[DFT (r2SCAN)] MgBeO2 (P3m1), (11-20) surface, 13.5 Å film: VBM depth below vacuum = 5.42 eV